DFT results

Crystal & Symmetry & Case & Method & Result \\
\hline
Al₇Ag₄Ca₃ & P-1 & Oᵢ× defect, 28-atom host supercell & r2SCAN+rVV10 & average DOS within approximately ±0.4 eV of the Fermi level 0.347 states/eV per atom \\
KBS2 & R-3c & Rb substituting for K, 1 in 6 & r2SCAN+rVV10 & calculated width of the largest electronic gap close to EF 3.133 eV; calculated highest occupied to lowest unoccupied eigenvalue gap 3.133 eV \\
W₃NbS₆Se₂ & Amm2 & - & r2SCAN+D3(BJ) & average DOS within approximately ±0.4 eV of the Fermi level 0.209 states/eV per atom \\
Bi₂Ca₃Sb & P6₃/mcm & - & DFT (PBEsol) & calculated highest occupied to lowest unoccupied eigenvalue gap 0.000 eV \\
Al₄Ga₂P₃As₃ & Pmm2 & - & HSE06 hybrid DFT & calculated width of the largest electronic gap close to EF 2.015 eV; calculated highest occupied to lowest unoccupied eigenvalue gap 2.015 eV \\
AlCoIrTa & P4mm & Nb_Ta defect, 1 out of 8 & r2SCAN meta-GGA & cell length a 2.852 Å; c 6.709 Å; average nearest-neighbor distance at the 12-coordinate dopant site 2.767 Å; ΔV_atom/V_atom 0.024 % \\
BiZn₂Y₅ & I4/mcm & Zr_Y defect (14-fold site), 1 out of 20 & DFT (PBEsol) & average DOS within approximately ±0.4 eV of the Fermi level 0.988 states/eV per atom \\
AuKRbAs & Ama2 & - & r2SCAN meta-GGA & effective mass of electrons 0.34 m0 \\
VHfS₂Se₂ & - & isolated sheet & DFT (PBEsol) & magnetization M 0.18 μB per atom \\
Al₅Mn₂Y & I4/mmm & Va_Mn× defect, 32-atom host supercell & r2SCAN+rVV10 & average DOS within approximately ±0.4 eV of the Fermi level 0.422 states/eV per atom; spin polarization near the Fermi level -27.54 %; net μ_spin per cell 21.92 μ_B; highest spin moment of any atom 3.335 μ_B \\
Fe₄PtRe₃ & Fmm2 & - & PET-OMat-S (machine-learned potential) & cell volume per atom 12.7 Å^3/atom \\
CoCu2Al2 & I4/mmm & - & PBEsol+SOC & calculated band gap 0.00 eV \\